Computed values

formula  system  method  remark  Hf 4f7/2 core-level binding energy (CLBE, from the surface's pre-adsorption vacuum level, aligned to one measured peak) [eV]
hydroxyl-covered monoclinic HfO2(-111) with OH densities of 2.3 nm⁻² (terminal) and 2.3 nm⁻² (bridging)  surface Hf atom (bonded to 6 O, and to Cl of the adsorbate; 1.6 Å below the adsorbate-free surface's top heavy atom) beside intact adsorbed SiMe3Cl, 0.76 nm⁻² coverage  HSE06 ΔSCF on r2SCAN+rVV10 geometries  its lab check passed, but had no case like this; its calibration, in a metal, may not carry over; at best metastable, as a reacted form is lower; less sure for a transition metal in a compound  21.63